DFT results

NbVO5 (C2/m), Mo substituting for Nb, 1 in 6 / PBEsol / theoretical largest energy gap near the Fermi level 1.992 eV / theoretical energy gap between occupied and unoccupied states 0.123 eV
monoclinic Mo2TaC2 (C2/m) / BLYP / theoretical band gap 0.00 eV
enargite Cu3AsS4, Ni on the Cu site (site 1 of 2), 1 in every 12 substituted / optB88-vdW / theoretical energy gap between occupied and unoccupied states 0.000 eV
wurtzite lithium bromide(10-10) surface, d_slab = 7.2 Å / LDA / theoretical band gap 4.84 eV [observed: bulk LiBr (NaCl structure, Fm-3m): band gap 7.6 eV]
orthorhombic GaInZn2Sr(0 1 0) surface (Imm2), d_slab = 8.7 Å / r2SCAN+D4 / WF 3.68 eV
orthorhombic Ga5As3Te3 (Pmm2), neutral Te vacancy (3-fold site), 66-atom supercell, referenced to the pure elements / PET-MAD-S 1.6 (machine-learned potential) / formation enthalpy 2.80 eV
cubic AlCr4W (F-43m), Sb on the Cr site, 1 in every 16 substituted / vdW-DF-C09 (remark: doubtful: it includes the strain energy of another functional's geometry) / ΔE_sub 2.26 eV
orthorhombic ScY7Si8 (Pmm2), intermediate pair configuration / HSE06 / density of states N(E) averaged over approximately E_F ± 0.4 eV 0.410 states/eV per atom